Simulation summary

DFT (r2SCAN) run on CuScSeS (C2/m, #12) finished: ν of the strongest IR band = 288 cm^-1, maximum IR mode intensity = 394 km/mol, summed IR intensity ΣI_IR = 1717 km/mol, max. polar LO freq. = 342 cm^-1
DFT (r2SCAN) run on V2O5 (P-1, #2) finished: ν of the strongest IR band = 259 cm^-1, maximum IR mode intensity = 1843 km/mol, summed IR intensity ΣI_IR = 10929 km/mol, max. polar LO freq. = 1038 cm^-1